MnRhCoAl (P-43m, #215) | MACE-MPA-0 (machine-learned potential) | volume: 12.9 Å³ per atom
K2ZrTaS6 (Fm-3m, #225) | DFT-r2SCAN | density of states within about 0.2 eV of the Fermi level: 0.364 states/eV per atom | shear modulus (Hill average): 40.40 GPa | Young's modulus (Hill average): 103.2 GPa | elastic constant C11: 171.1 GPa | elastic constant C12: 30.42 GPa | elastic constant C44: 27.39 GPa